wurtzite ZnO (P63mc), F on O's site next to Na on Zn's site, charge 0, atom: Na with 3 O at 2.16 to 2.18 Å and 1 F at 2.19 Å, part of the defect by PBEsol ΔSCF on r2SCAN geometries (remark: such values missed their lab check, which had only other elements) => Na 1s XPS chemical shift vs. Na on the Zn site (q = -1) 0.87 eV